Calculated properties

ZnCr₄V₅ (space group #123); hybrid DFT (HSE06) (remark: doubtful: it includes the strain energy of another functional's geometry); enthalpy of formation 0.3 eV atom⁻¹
Pb₃O₄ (space group #135); r²SCAN+rVV10; enthalpy of formation -1.2 eV atom⁻¹ [experiment: formation enthalpy -718.4 kJ/mol, or -1.064 eV/atom (298.15 K)]
Zn₂PdNi₃La₄ (space group #8); DFT-PBEsol; enthalpy of formation -0.4 eV atom⁻¹
TiZrN (space group #59); hybrid DFT (HSE06); enthalpy of formation -1.3 eV atom⁻¹
α-MoNiO₄; vdW-DF-cx (remark: doubtful: it includes the strain energy of another functional's geometry); enthalpy of formation -1.7 eV atom⁻¹ [experiment: formation enthalpy -251.3 kcal/mol (298 K)]
TiHf₃S₅Se₃ (space group #8), freestanding sheet, 1-layer; rVV10; enthalpy of formation -1.4 eV atom⁻¹
Cd₄Mg₂Se₂S₃Te (space group #8); DFT-PBEsol; enthalpy of formation -0.8 eV atom⁻¹
SnGe (space group #194); DFT (r2SCAN); enthalpy of formation 0.0 eV atom⁻¹
Hf₂MgC (space group #166); TM (remark: doubtful: it includes the strain energy of another functional's geometry); enthalpy of formation -0.6 eV atom⁻¹
Al₄ScLa₃O₁₂ (space group #229); MACE-MPA-0 (machine-learned potential); enthalpy of formation -3.3 eV atom⁻¹
Au₂Pd₃Ca (space group #166); DFT (r2SCAN); enthalpy of formation -0.4 eV atom⁻¹
Al₆Ag₆Y₂La (space group #69); hybrid DFT (HSE06); enthalpy of formation -0.3 eV atom⁻¹
Rh₅VTi₆ (space group #65); DFT (r2SCAN); enthalpy of formation -0.7 eV atom⁻¹
Al₂La₈Ge (space group #12); DFT (LDA) (remark: doubtful: it includes the strain energy of another functional's geometry); enthalpy of formation -0.3 eV atom⁻¹
Sn₆Si₃Ge (space group #160); DFT (r2SCAN); enthalpy of formation 0.1 eV atom⁻¹
Ni3C (space group P6322); DFT (r2SCAN); enthalpy of formation 0.1 eV atom⁻¹ [experiment: Ni3C (R-3c): formation enthalpy 9.2 kcal/mol, or 0.0997 eV/atom (298 K)]
Sn₂Pb₃MgSe₆ (space group #156); PET-OMat-S (machine-learned potential); enthalpy of formation -0.6 eV atom⁻¹
InAl₄P₂Sb₃ (space group #44); SCAN+rVV10 (remark: doubtful: it includes the strain energy of another functional's geometry); enthalpy of formation -0.3 eV atom⁻¹
CoMnCaBaO₅ (space group #139); DFT-PBEsol (remark: doubtful); enthalpy of formation -2.1 eV atom⁻¹
TaHfSi (space group #127); BEEF-vdW; enthalpy of formation -0.6 eV atom⁻¹
Pt₁₀GeSi₄ (space group #12); SevenNet-l3i5 (machine-learned potential); enthalpy of formation -0.7 eV atom⁻¹
SnAuSb₂ (space group #65); DFT-PBEsol; enthalpy of formation -0.1 eV atom⁻¹
Lu₄Te₃SO₃ (space group #5); DFT-PBEsol; enthalpy of formation -2.3 eV atom⁻¹
Y2OBr2 (space group C2/m); vdW-DF-cx (remark: doubtful: it includes the strain energy of another functional's geometry); enthalpy of formation -2.7 eV atom⁻¹
Fe2As2SbP (space group C2/m); DFT (r2SCAN); enthalpy of formation -0.1 eV atom⁻¹
CrSi₂ (space group #70); AM05 (remark: doubtful: it includes the strain energy of another functional's geometry); enthalpy of formation -0.5 eV atom⁻¹ [experiment: CrSi2 (P6222): formation enthalpy -80 kJ/mol, or -0.276 eV/atom (298 K)]
Ti₃SiO (space group #63); DFT (LDA) (remark: doubtful: it includes the strain energy of another functional's geometry); enthalpy of formation -1.7 eV atom⁻¹
GaZnAg₃Mg (space group #11); r²SCAN-L (remark: doubtful: it includes the strain energy of another functional's geometry); enthalpy of formation 0.0 eV atom⁻¹
RuCo₅TiTa (space group #25); r²SCAN+rVV10 (remark: doubtful: it includes the strain energy of another functional's geometry); enthalpy of formation 0.0 eV atom⁻¹
Ti2AgCu3 (space group P3m1); DFT (LDA) (remark: doubtful: it includes the strain energy of another functional's geometry); enthalpy of formation 0.1 eV atom⁻¹
Nb₂TaTiC₃ (space group #160); r²SCAN+SOC (remark: doubtful: it includes the strain energy of another functional's geometry); enthalpy of formation -0.8 eV atom⁻¹
Cu₃Sr₂O₅ (space group #65); SevenNet-0 (machine-learned potential); enthalpy of formation -1.5 eV atom⁻¹